Relaxed structures from a DFT study of interstitial C at the threading screw (c-type) dislocation in AlN (P63mc)

They can include metastable forms and reference structures, such as a clean host or a free molecule. Learned potentials proposed many of the starting structures, and made any amorphous part.

The defect in the dipole's cell (Al336CN336, charge -2), relaxed in r2SCAN:
673
Lattice="17.0646 -18.8737 2.4891 20.2065 18.8737 -2.4891 0 0 9.9566" pbc="T T T"
N 17.384 11.673 -1.354
N 26.649 11.673 -1.411
N 15.85 14.343 -1.376
N 20.466 11.69 -1.219
N 23.558 11.691 -1.237
N 18.924 14.403 -1.143
N 22.017 14.402 -1.071
Al 14.232 9.904 -1.035
Al 26.677 9.865 -0.861
Al 15.798 12.562 -0.864
Al 15.798 7.23 -0.822
Al 17.352 9.891 -0.776
N 20.465 17.111 -0.842
Al 25.118 7.181 -0.719
Al 20.454 9.889 -0.656
Al 23.563 9.885 -0.683
Al 18.901 12.591 -0.65
Al 25.124 12.572 -0.676
Al 18.898 7.193 -0.639
Al 22.007 7.189 -0.602
Al 22.011 12.585 -0.586
Al 17.342 15.291 -0.587
Al 17.342 4.507 -0.542
Al 23.566 4.491 -0.475
Al 20.448 4.498 -0.44
Al 20.455 15.283 -0.427
Al 18.896 1.81 -0.207
Al 22.006 1.803 -0.184
C 31.013 1.791 -0.118
N 4.919 4.512 -0.119
Al 17.312 -0.88 0.115
Al 1.802 0.887 0.056
Al 4.9 0.885 0.074
Al 32.772 0.93 0.128
Al 35.956 0.885 0.068
N 7.981 4.621 0.092
Al 14.118 -0.924 0.213
Al 23.533 -0.879 0.16
Al 7.94 0.929 0.245
N 9.332 2.081 0.171
N 32.805 4.505 0.165
Al 26.592 -0.892 0.347
N 29.887 0.815 0.406
N 9.597 7.215 0.402
Al 15.769 -3.583 0.507
Al 6.455 3.6 0.472
N 11.155 9.899 0.541
N 11.07 -4.509 0.607
N 29.797 -4.487 0.639
Al 25.093 -3.572 0.561
Al 29.804 -1.117 0.569
N 11.155 4.511 0.59
Al 11.058 1.5 0.674
N 29.623 4.499 0.721
Al 12.668 -3.535 0.833
Al 7.98 6.357 0.805
N 12.707 7.21 0.76
Al 26.625 -6.296 0.899
Al 31.258 3.532 0.889
Al 9.446 3.778 0.881
N 28.171 7.197 0.905
N 14.259 9.9 0.867
Al 28.147 -3.638 0.959
N 31.519 -1.894 0.979
N 12.865 1.966 1.045
N 26.632 9.878 1.039
N 15.816 12.592 1.028
N 7.983 -4.494 1.058
N 14.274 4.557 1.105
N 15.812 7.212 1.078
N 17.363 9.897 1.122
Al 11.133 -6.297 1.186
Al 29.747 -6.266 1.245
N 9.564 -1.745 1.223
N 26.551 4.524 1.173
Al 11.117 6.314 1.167
N 25.061 7.203 1.176
N 20.45 9.895 1.244
N 23.538 9.901 1.217
N 18.913 12.607 1.248
N 25.097 12.595 1.227
Al 9.574 -9.01 1.329
N 4.909 -4.48 1.34
Al 29.757 6.265 1.297
N 18.895 7.183 1.261
N 21.984 7.188 1.299
Al 12.673 9.01 1.312
N 22.003 12.604 1.313
N 17.369 15.318 1.304
N 17.335 4.475 1.358
N 23.512 4.483 1.426
Al 14.226 11.701 1.448
Al 9.568 -3.627 1.514
Al 31.317 -3.605 1.539
N 6.436 -1.777 1.521
N 34.427 -1.737 1.538
N 20.425 4.475 1.46
Al 28.219 8.974 1.484
N 20.462 15.306 1.471
Al 8.02 -6.312 1.557
N 3.359 -1.77 1.647
N 15.757 1.749 1.595
N 24.953 1.771 1.636
N 27.833 1.835 1.633
Al 12.698 3.686 1.564
Al 14.232 6.351 1.578
Al 15.786 9.014 1.614
N 18.859 1.769 1.694
N 21.941 1.77 1.718
Al 28.104 3.668 1.71
Al 26.637 6.314 1.676
Al 25.099 8.989 1.735
Al 26.655 11.647 1.672
Al 17.342 11.694 1.721
Al 15.778 14.397 1.661
Al 17.33 6.301 1.821
Al 18.892 8.992 1.797
Al 21.998 8.991 1.842
Al 23.554 11.686 1.841
Al 6.473 -3.614 1.912
Al 15.765 3.61 1.927
Al 20.439 6.294 1.93
Al 23.544 6.296 1.892
Al 20.447 11.69 1.857
Al 18.885 14.392 1.932
N 17.296 -0.931 2.011
N 20.415 -0.925 2.012
N 1.809 0.928 1.956
N 4.908 0.931 1.98
N 35.964 0.942 1.963
Al 25.078 3.6 2.017
Al 22.002 14.382 2.006
Al 3.361 -3.601 2.059
N 14.092 -0.976 2.133
N 23.518 -0.932 2.068
Al 32.798 -0.898 2.13
N 7.946 0.939 2.109
N 32.775 1.013 2.068
Al 18.874 3.602 2.096
Al 21.979 3.6 2.124
Al 7.887 -0.888 2.22
N 26.583 -0.943 2.224
Al 10.678 -0.727 2.2
Al 29.262 0.722 2.175
Al 14.127 0.948 2.2
Al 20.44 17.075 2.232
N 18.873 -14.371 2.309
N 18.868 -3.611 2.279
N 21.981 -3.613 2.304
Al 1.8 -0.906 2.343
Al 4.896 -0.911 2.321
Al 35.957 -0.899 2.309
N 15.745 -14.37 2.388
N 15.751 -3.619 2.403
Al 17.305 0.91 2.356
Al 20.409 0.909 2.401
Al 23.478 0.909 2.419
Al 26.411 0.887 2.378
N 10.965 0.99 2.429
N 6.476 3.624 2.378
N 17.317 -11.686 2.501
N 20.429 -11.675 2.478
N 18.875 -8.987 2.521
N 17.318 -6.299 2.501
N 20.429 -6.293 2.453
N 25.092 -3.619 2.464
N 23.525 -11.639 2.603
N 15.767 -9.003 2.632
N 21.982 -8.973 2.558
N 23.544 -6.297 2.553
N 29.709 -1.025 2.614
N 14.197 -11.679 2.679
N 25.101 -8.985 2.74
N 14.209 -6.342 2.698
N 12.64 -3.684 2.738
Al 15.74 -1.769 2.743
Al 18.867 -1.782 2.688
Al 21.976 -1.784 2.718
Al 3.354 1.784 2.652
Al 34.394 1.779 2.706
N 9.553 3.697 2.74
N 8.026 6.33 2.705
Al 17.312 -15.294 2.839
Al 20.421 -15.293 2.836
N 26.652 -6.311 2.798
N 28.191 -3.664 2.839
Al 6.435 1.787 2.764
N 31.287 3.739 2.769
N 12.64 -8.998 2.888
Al 20.43 -4.476 2.934
Al 25.078 -1.784 2.86
Al 14.191 -15.297 2.987
Al 18.876 -12.597 3.018
N 11.062 -11.688 2.997
Al 17.329 -4.48 2.981
Al 23.534 -4.477 3.029
Al 9.491 1.851 3.04
Al 4.909 4.489 2.956
Al 15.77 -12.601 3.114
Al 21.972 -12.582 3.073
Al 17.334 -9.901 3.141
Al 20.429 -9.884 3.108
Al 18.883 -7.184 3.079
Al 21.98 -7.171 3.111
N 11.086 -6.307 3.086
N 29.781 -6.28 3.148
N 11.157 6.282 3.068
Al 23.518 -9.861 3.226
N 9.533 -8.994 3.227
Al 15.791 -7.21 3.199
Al 14.244 -4.544 3.186
Al 28.208 -1.818 3.189
Al 7.977 4.528 3.223
Al 32.894 4.54 3.22
N 29.736 6.324 3.195
N 12.709 8.977 3.213
Al 14.228 -9.901 3.321
Al 25.079 -7.182 3.287
Al 26.618 -4.497 3.298
Al 12.729 -1.962 3.325
Al 31.364 1.976 3.26
N 14.27 11.672 3.348
Al 12.659 -12.601 3.359
N 9.429 -3.728 3.384
N 31.322 -3.545 3.434
N 28.19 8.992 3.385
Al 26.636 -9.864 3.475
Al 12.679 -7.213 3.482
N 7.961 -6.333 3.457
N 12.667 3.525 3.462
N 14.247 6.275 3.473
Al 9.566 7.203 3.473
N 15.81 8.976 3.512
N 15.876 14.346 3.541
Al 11.119 -9.914 3.627
Al 28.192 -7.17 3.58
N 28.061 3.826 3.551
N 26.59 6.357 3.578
N 25.076 9.005 3.636
Al 11.126 9.902 3.622
N 17.383 11.667 3.616
N 26.638 11.67 3.573
Al 11.104 -4.521 3.672
Al 29.728 -4.48 3.73
N 29.616 1.456 3.745
Al 11.072 4.504 3.688
N 17.345 6.269 3.72
N 18.91 8.971 3.697
N 21.997 8.985 3.744
N 23.552 11.702 3.742
Al 9.569 -7.219 3.845
N 6.436 -3.577 3.822
N 10.968 -1.375 3.801
N 15.781 3.564 3.818
Al 29.758 4.525 3.769
N 20.441 6.273 3.83
N 23.528 6.283 3.794
Al 12.662 7.201 3.85
N 20.465 11.688 3.758
N 18.929 14.391 3.833
N 25.066 3.583 3.929
Al 14.229 9.893 3.948
N 22.02 14.404 3.907
N 3.349 -3.572 3.959
N 32.818 -0.833 4.034
N 18.878 3.573 3.995
N 21.973 3.574 4.024
Al 28.218 7.195 3.976
Al 31.11 -1.729 4.108
N 7.912 -0.869 4.067
N 14.12 0.867 4.116
Al 26.664 9.872 4.122
Al 15.805 12.568 4.097
N 20.478 17.107 4.133
Al 7.971 -4.6 4.174
Al 9.291 -2.059 4.205
N 1.805 -0.876 4.242
N 4.89 -0.876 4.221
N 35.969 -0.867 4.202
N 17.301 0.877 4.249
N 26.508 0.85 4.216
Al 27.926 2.064 4.202
Al 14.195 4.494 4.159
Al 15.775 7.197 4.156
Al 17.344 9.882 4.198
N 20.414 0.88 4.301
N 23.5 0.88 4.321
Al 12.458 1.772 4.277
Al 26.596 4.614 4.312
Al 18.885 7.188 4.337
Al 25.084 7.226 4.265
Al 20.447 9.888 4.322
Al 23.55 9.9 4.297
Al 18.902 12.582 4.326
Al 25.121 12.58 4.303
Al 4.903 -4.504 4.418
Al 17.311 4.497 4.434
Al 21.992 7.194 4.377
Al 22.008 12.589 4.392
Al 17.351 15.268 4.394
Al 20.43 4.498 4.537
Al 23.537 4.501 4.5
Al 20.459 15.28 4.548
N 15.805 -1.824 4.639
N 18.891 -1.81 4.587
N 22.003 -1.81 4.618
Al 34.35 -1.787 4.576
N 3.395 1.813 4.552
Al 15.703 1.805 4.615
N 34.498 1.847 4.591
N 17.322 -15.253 4.739
N 20.433 -15.258 4.737
Al 3.348 -1.807 4.732
Al 6.435 -1.81 4.657
N 6.527 1.811 4.666
N 20.443 -4.495 4.835
N 25.144 -1.812 4.76
Al 18.856 1.809 4.766
Al 21.968 1.81 4.807
Al 25.064 1.809 4.787
N 14.202 -15.233 4.88
N 18.884 -12.573 4.919
N 17.334 -4.506 4.88
N 23.564 -4.497 4.931
N 9.707 1.859 4.899
N 4.947 4.503 4.859
N 15.769 -12.566 5.013
N 21.991 -12.566 4.974
N 17.335 -9.892 5.04
N 20.441 -9.879 5.009
N 18.888 -7.192 4.98
N 21.998 -7.182 5.012
Al 1.829 0.887 5.034
Al 36.009 0.889 5.041
Al 17.312 -17.088 5.134
N 23.546 -9.869 5.125
N 15.793 -7.225 5.097
N 14.27 -4.616 5.082
N 28.348 -1.827 5.104
Al 17.348 -0.881 5.083
Al 20.446 -0.882 5.09
Al 23.565 -0.881 5.145
Al 4.941 0.881 5.064
N 31.626 2.121 5.068
N 8.062 4.519 5.114
N 32.939 4.64 5.109
N 12.658 -12.523 5.248
N 14.216 -9.872 5.219
N 25.111 -7.196 5.186
N 26.68 -4.515 5.191
N 12.915 -2.077 5.159
Al 14.306 -0.927 5.239
Al 8.135 0.923 5.174
Al 32.978 0.941 5.162
Al 26.743 -0.881 5.296
Al 18.875 -14.394 5.386
N 26.668 -9.883 5.375
N 12.653 -7.206 5.384
Al 18.893 -3.577 5.358
Al 21.998 -3.574 5.384
N 9.612 7.202 5.371
Al 15.771 -14.394 5.466
N 11.095 -9.884 5.527
N 28.233 -7.198 5.481
Al 20.439 -6.273 5.532
Al 15.795 -3.597 5.469
Al 29.893 1.474 5.546
Al 6.481 3.583 5.467
N 11.158 9.891 5.522
Al 17.334 -11.697 5.579
Al 20.429 -11.685 5.556
Al 18.887 -8.984 5.598
Al 21.981 -8.969 5.639
Al 17.344 -6.286 5.575
Al 23.543 -6.269 5.634
N 11.093 -4.506 5.572
N 29.811 -4.518 5.626
Al 25.109 -3.569 5.551
N 11.179 4.506 5.582
Al 23.516 -11.663 5.69
Al 15.799 -9.005 5.711
N 9.541 -7.203 5.745
Al 11.186 -1.503 5.655
N 29.762 4.51 5.659
N 12.704 7.196 5.747
Al 14.236 -11.677 5.751
Al 25.085 -8.975 5.819
Al 14.271 -6.353 5.79
Al 9.582 3.532 5.802
Al 8.021 6.301 5.776
N 14.262 9.883 5.846
Al 26.645 -6.278 5.874
Al 12.802 -3.775 5.868
Al 28.21 -3.548 5.892
Al 31.474 3.754 5.878
N 28.195 7.199 5.88
Al 12.681 -9.001 5.965
N 9.379 -1.964 6.018
N 28.066 1.947 6.043
N 14.264 4.489 6.041
N 26.649 9.895 6.023
N 15.864 12.522 5.999
Al 11.127 -11.684 6.081
N 7.971 -4.554 6.078
N 31.409 -1.845 6.051
N 15.809 7.189 6.052
N 17.376 9.866 6.097
Al 11.132 -6.309 6.151
Al 29.745 -6.278 6.247
N 12.681 1.741 6.212
N 26.615 4.548 6.21
Al 11.115 6.293 6.158
N 18.903 7.173 6.238
N 25.08 7.208 6.165
N 20.459 9.888 6.223
N 23.547 9.903 6.198
N 18.93 12.588 6.229
N 25.112 12.605 6.203
Al 9.576 -9.001 6.304
N 4.908 -4.47 6.318
N 17.34 4.477 6.337
Al 29.787 6.269 6.275
N 21.994 7.183 6.278
Al 12.676 8.999 6.292
N 22.016 12.603 6.293
N 17.409 15.283 6.304
N 20.442 4.471 6.439
N 23.54 4.473 6.401
Al 14.24 11.688 6.417
N 20.486 15.303 6.448
Al 9.547 -3.684 6.54
Al 31.351 -3.648 6.467
N 34.465 -1.785 6.474
N 15.812 1.777 6.519
Al 12.679 3.624 6.497
Al 14.228 6.307 6.532
Al 28.233 8.979 6.462
Al 8.015 -6.346 6.559
N 3.376 -1.765 6.633
N 6.485 -1.747 6.554
Al 28.207 3.627 6.635
Al 15.788 8.996 6.587
Al 26.681 11.677 6.65
N 18.89 1.772 6.667
N 21.997 1.771 6.705
N 25.131 1.757 6.678
Al 26.665 6.33 6.682
Al 25.112 8.998 6.718
Al 17.371 11.652 6.703
Al 15.868 14.279 6.681
Al 17.334 6.298 6.799
Al 18.903 8.978 6.777
Al 22.008 8.988 6.822
Al 20.463 11.682 6.837
Al 23.569 11.689 6.819
Al 6.479 -3.606 6.892
Al 30.051 -0.976 6.857
N 1.841 0.928 6.935
N 36.025 0.935 6.943
Al 15.775 3.613 6.905
Al 20.448 6.29 6.909
Al 23.559 6.291 6.87
Al 18.923 14.374 6.914
N 17.356 -17.053 7.031
Al 3.366 -3.597 7.041
N 17.343 -0.929 6.989
N 20.447 -0.922 6.99
N 23.567 -0.928 7.038
N 4.955 0.933 6.959
N 33.021 0.927 7.008
Al 25.122 3.604 7.006
Al 22.023 14.381 6.985
N 14.3 -0.941 7.104
Al 32.936 -0.899 7.105
N 30.112 0.731 7.11
N 8.159 0.978 7.094
Al 18.887 3.603 7.072
Al 22.003 3.6 7.109
Al 8.114 -0.945 7.164
N 26.758 -0.941 7.207
Al 11.577 0.714 7.189
Al 14.364 0.886 7.215
Al 20.472 17.073 7.212
N 18.895 -14.37 7.287
N 18.885 -3.609 7.259
N 21.997 -3.608 7.283
Al 1.815 -0.906 7.321
Al 4.934 -0.908 7.304
Al 35.975 -0.906 7.281
Al 17.352 0.913 7.331
Al 26.834 0.983 7.301
N 15.787 -14.355 7.364
N 20.438 -6.294 7.432
N 15.775 -3.621 7.375
N 25.114 -3.607 7.447
N 11.276 -1.003 7.417
Al 20.45 0.912 7.378
Al 23.579 0.913 7.388
N 6.499 3.621 7.363
N 17.334 -11.678 7.48
N 20.444 -11.678 7.457
N 18.885 -8.987 7.5
N 21.993 -8.981 7.538
N 17.33 -6.299 7.477
N 23.552 -6.294 7.534
N 23.551 -11.671 7.587
N 15.78 -8.988 7.611
Al 3.383 1.784 7.627
N 14.233 -11.635 7.652
N 25.105 -8.995 7.717
N 14.226 -6.326 7.692
N 12.697 -3.698 7.728
Al 18.898 -1.779 7.67
Al 22.01 -1.775 7.692
Al 6.509 1.771 7.7
Al 34.468 1.777 7.713
N 31.366 3.625 7.721
N 9.611 3.684 7.708
N 8.04 6.342 7.668
Al 17.338 -15.292 7.819
Al 20.441 -15.294 7.814
N 26.655 -6.332 7.769
N 28.199 -3.704 7.782
Al 15.814 -1.786 7.765
Al 25.145 -1.747 7.795
N 12.649 -8.982 7.867
Al 20.443 -4.475 7.912
Al 31.365 1.714 7.902
Al 4.921 4.483 7.938
Al 14.242 -15.281 7.951
Al 18.887 -12.595 7.998
N 11.094 -11.662 7.986
Al 17.344 -4.484 7.956
Al 23.548 -4.467 8.007
Al 12.756 -1.854 8.033
Al 15.786 -12.589 8.088
Al 21.985 -12.591 8.055
Al 17.342 -9.896 8.121
Al 20.436 -9.887 8.087
Al 18.891 -7.184 8.058
Al 21.988 -7.174 8.089
N 11.092 -6.28 8.052
N 29.786 -6.293 8.145
N 11.162 6.306 8.059
Al 23.53 -9.88 8.203
N 9.542 -8.973 8.206
Al 15.804 -7.201 8.187
Al 14.273 -4.526 8.214
Al 8.006 4.543 8.152
Al 32.9 4.479 8.226
N 29.738 6.209 8.176
N 12.711 8.992 8.191
Al 14.243 -9.875 8.303
Al 25.081 -7.192 8.263
Al 26.623 -4.525 8.255
N 31.495 -3.783 8.346
Al 9.522 1.962 8.295
N 14.271 11.681 8.318
Al 12.715 -12.532 8.354
N 9.58 -3.527 8.438
Al 28.16 -1.952 8.358
N 12.819 3.727 8.366
N 14.287 6.332 8.433
N 28.2 8.958 8.362
Al 26.639 -9.877 8.452
Al 12.684 -7.199 8.457
N 8.003 -6.275 8.454
Al 9.568 7.21 8.456
N 15.82 8.998 8.488
Al 11.126 -9.895 8.611
Al 28.196 -7.176 8.564
N 29.925 -1.55 8.56
N 28.18 3.426 8.562
Al 11.144 4.522 8.648
N 26.643 6.264 8.572
N 25.096 8.978 8.614
Al 11.125 9.906 8.599
Al 11.175 -4.504 8.67
Al 29.782 -4.459 8.691
N 17.358 6.28 8.702
N 18.915 8.975 8.678
N 22.005 8.981 8.722
Al 9.587 -7.199 8.835
N 6.467 -3.562 8.783
N 11.282 1.371 8.783
N 15.812 3.578 8.815
Al 29.817 4.348 8.77
N 20.452 6.273 8.808
N 23.543 6.27 8.768
Al 12.679 7.219 8.816
N 3.371 -3.571 8.94
N 25.084 3.561 8.895
N 32.985 -0.897 8.959
N 18.9 3.574 8.971
N 21.993 3.573 9.006
Al 28.243 7.149 8.963
Al 8.051 -4.494 9.132
Al 31.573 -2.069 9.103
N 8.124 -0.864 9.079
N 14.339 0.869 9.061
Al 9.781 -1.772 9.242
N 1.831 -0.876 9.22
N 4.945 -0.874 9.197
N 36.012 -0.872 9.181
N 17.359 0.878 9.229
N 26.718 0.855 9.24
Al 12.957 2.059 9.19
Al 26.695 4.457 9.245
Al 14.276 4.601 9.157
N 20.443 0.879 9.275
N 23.547 0.87 9.276
Al 4.936 -4.494 9.394
N 3.361 1.815 9.526
Al 6.539 -1.803 9.574
N 18.865 -1.808 9.57
N 21.981 -1.809 9.592
Al 34.439 -1.804 9.592
N 6.445 1.828 9.595
N 34.39 1.822 9.618
N 17.339 -15.254 9.72
N 20.448 -15.257 9.714
Al 3.385 -1.804 9.702
N 15.728 -1.81 9.666
N 25.081 -1.815 9.696
Al 28.331 1.707 9.704
Al 15.81 1.812 9.656
Al 25.144 1.792 9.694
N 20.431 -4.494 9.813
N 14.234 -15.248 9.853
N 18.886 -12.571 9.898
N 17.309 -4.498 9.859
N 23.55 -4.499 9.908
N 12.549 -1.86 9.891
N 15.772 -12.565 9.99
N 21.996 -12.57 9.955
N 17.327 -9.883 10.02
N 20.437 -9.878 9.988
N 18.877 -7.187 9.959
N 21.99 -7.183 9.989
Al 17.344 -17.089 10.117
N 23.543 -9.871 10.101
N 15.766 -7.199 10.084
N 14.19 -4.52 10.104
Al 20.429 -0.882 10.067
N 14.209 -9.878 10.202
N 25.099 -7.206 10.163
N 26.645 -4.552 10.157
N 28.058 -1.935 10.201
N 12.665 -12.563 10.251
Al 18.877 -3.576 10.336
Al 15.781 -14.392 10.441
Al 18.885 -14.392 10.365
N 26.667 -9.879 10.354
N 12.636 -7.205 10.355
Al 21.986 -3.574 10.36
Al 20.431 -11.685 10.534
N 11.088 -9.909 10.509
N 28.225 -7.194 10.465
Al 20.432 -6.272 10.509
Al 17.333 -11.693 10.557
Al 18.882 -8.982 10.577
Al 21.978 -8.969 10.615
Al 17.331 -6.28 10.558
Al 23.536 -6.271 10.609
Al 14.234 -11.688 10.739
Al 23.521 -11.664 10.66
Al 15.785 -8.993 10.691
N 9.544 -7.205 10.733
Al 25.079 -8.979 10.796
Al 14.227 -6.303 10.763
Al 12.671 -9.005 10.944
Al 11.112 -11.727 11.055
N 17.316 -17.058 12.017
